Computed values

At the rev-vdW-DF2 level, NbScF8 in Amm2 shows a mean electron mass of 4.52 m_e.
At the rVV10 level, C4S6 in P21/c (remark: doubtful) shows a mean electron mass of 1.67 m_e.